Crystal & Symmetry & Theory & Result \\
\hline
Ca4PoTe3 & Pm-3m, No. 221 & GGA-PBEsol & longitudinal sound speed in the polycrystalline material 3.829 km/s; polycrystalline transverse sound velocity 2.233 km/s; Debye temperature (elastic) 232.9 K \\
Be2AgGaSe4 & I-42m, No. 121 & MACE-MPA-0+D3(BJ) (machine-learned potential) & enthalpy of formation -0.6 eV atom⁻¹ \\
AuCu3Zn4 & P4/mmm & PET-OMat-S (machine-learned potential) & mean atomic volume 14 Å³ per atom \\
HfTiNbN3 & I4mm, No. 107 & SevenNet-0 (machine-learned potential) & lowest q = 0 optical phonon frequency ν_opt (minus sign if imaginary) 85.35 cm-1 \\